clean Ru(0001), reaction SiMe2Cl2 → SiC2H6* + Cl* + Cl* (SiMe2Cl2 = dichlorodimethylsilane), 1.01 nm² cell / r²SCAN+rVV10 (remark: this method missed its lab check on barriers) / reaction barrier from the adsorbed state 0.49 eV / TS energy relative to separated reactants -0.42 eV
diarsenic triselenide (As₂Se₃) [C2/m], Siᵢ defect, with the pure elements as reservoirs / HSE (remark: a lower state may be missing; not checked against measurements) / midgap formation energy 0.30 eV / equilibrium charge state for a mid-gap Fermi level 2 e / E_form at the VBM (q = +4) -0.90 eV / E_form at the VBM (q = +2) -0.72 eV / E_form at the VBM (q = 0) 0.84 eV